First-principles data

Q: What does r²SCAN give for rhombohedral ZrLa3N4 (R-3m, No. 166)?
A: The net magnetic moment is 0.00 μB per atom.

Task: estimate the r²SCAN result for orthorhombic Ba3Pb2B3O9Cl (C222_1, No. 20).
Answer: shear modulus 24 GPa and Young's modulus 64 GPa

Q: What does r2SCAN+rVV10 give for orthorhombic ZrAsF (Pnma, No. 62)?
A: The formation energy is -2.21 eV per atom.

Q: What does r²SCAN give for tetragonal AlTc2(107) surface (I4/mmm, No. 139)?
A: The work function is 4.08 eV.

Q: What does r²SCAN give for Na2SnIrO6 (P21/c)?
A: The net magnetic moment is 0.00 μB per atom.

Q: What does r²SCAN give for L21 AlHfCo2(210) surface?
A: The work function is 3.97 eV.

Task: estimate the r2SCAN+U result for orthorhombic CuY2O4 (Cmce, No. 64).
Answer: largest altermagnetic splitting 0.14 eV, mean altermagnetic splitting 0.013 eV and lead of the best altermagnetic order over the best other 0.0 meV per magnetic atom

Q: What does r2SCAN+rVV10 give for monoclinic PdLa2S5 (Pc, No. 7)?
A: The net magnetic moment is 0.00 μB per atom.

Q: What does r²SCAN give for monoclinic Sn2AuNb (P2_1/m, No. 11)?
A: The formation energy is -0.03 eV per atom.

Task: estimate the r²SCAN result for triclinic Cr6Ca10BO26 (P-1, No. 2).
Answer: largest atomic moment 1.00 μB, magnetisation 0.14 T, size of the spin polarisation at Fermi level 100 % and lead of parallel spins over the best other order 5 meV per magnetic atom

Task: estimate the a test of r2SCAN+rVV10's magnetic order (no splitting calculated) result for orthorhombic NH4CrCl3 (Pnma, No. 62).
Answer: mean altermagnetic splitting in HSE06 0.000 eV

Q: What does r²SCAN give for orthorhombic In2MgCaO5 (Cmcm, No. 63)?
A: The volume is 12.0 Å³ per atom.

Task: estimate the r²SCAN result for orthorhombic Ga2ZnSb2Te (Imm2, No. 44).
Answer: formation energy -0.31 eV per atom

Q: What does r²SCAN give for orthorhombic Ru3TiO8 (Immm, No. 71)?
A: The density is 6.28 g/cm³, the energy above competing phases is 43 meV/atom, the cohesive energy is 5.54 eV/atom and the states at Fermi level is 0.21 per eV per atom.

Q: What does r2SCAN+rVV10 give for GaCrGeS5 (P-1)?
A: The computed least direct gap is 1.33 eV.

Q: What does r2SCAN+rVV10 give for Pb2F3 (Pm)?
A: The volume is 17.4 Å³ per atom.

Q: What does PBEsol+DMFT at 600 K with a fixed double counting give for orthorhombic FeCrZr (Cmcm, No. 63) (double counting: fixed, kelvin: 600)?
A: The magnetic ions' share of the states at the poorer edge of the gap by DMFT, taken as 0 if there is no gap or a wide band sets it is 0.00 %.

Q: What does HSE06 give for Cs2BaI4 (R-3)?
A: The computed least direct gap is 4.64 eV.

Q: What does r²SCAN give for CuGaO3 (Pna21)?
A: The computed band gap is 0.45 eV.

Task: estimate the r²SCAN result for trigonal MgSi5 (P31m, No. 157).
Answer: density 2.28 g/cm³, energy above competing phases 70 meV/atom, cohesive energy 4.16 eV/atom and states at Fermi level 0.07 per eV per atom

Q: What does r²SCAN give for tetragonal GaPt3Fe4(112) surface (I4/mmm, No. 139)?
A: The work function is 4.76 eV.

Task: estimate the r²SCAN result for rhombohedral FeMn3BaF11 (R3c, No. 161).
Answer: shear modulus 22 GPa and Young's modulus 60 GPa

Q: What does r²SCAN give for Cr6B (P42/nmc)?
A: The formation energy is -0.10 eV per atom.

Q: What does r²SCAN give for monoclinic Sn6Ni6Ta5 (Cm, No. 8)?
A: The shear modulus is 79 GPa and the Young's modulus is 201 GPa.

Q: What does r2SCAN+rVV10 give for the (102) surface of Cu3AsTe4 (I-42m)?
A: The surface energy is 0.44 J/m².

Task: estimate the r²SCAN result for K2MgH4 (I4/mmm).
Answer: formation energy -0.35 eV per atom

Q: What does r2SCAN+U give for tetragonal Mn4SiO10 (P4_2/m, No. 84)?
A: The bulk modulus is 263 GPa.

Q: What does r²SCAN give for CuIrO3 (P2/m)?
A: The largest atomic moment is 0.56 μB, the magnetisation is 0.00 T, the size of the spin polarisation at Fermi level is 1 % and the lead of parallel spins over the best other order is -40 meV per magnetic atom.

Task: estimate the PBEsol result for the (100) surface of Nb4V3Mn11 (P4/mmm).
Answer: surface energy 2.96 J/m²

Task: estimate the r2SCAN+D4 result for monoclinic TeSe2 (C2, No. 5).
Answer: volume 29.5 Å³ per atom

Task: estimate the r²SCAN result for tetragonal IrCo (P4/mmm, No. 123).
Answer: magnetisation μ0M in r2SCAN 0.00 T

Task: estimate the r2SCAN+rVV10 result for monoclinic GaHgF5 (C2/c, No. 15).
Answer: volume 13.4 Å³ per atom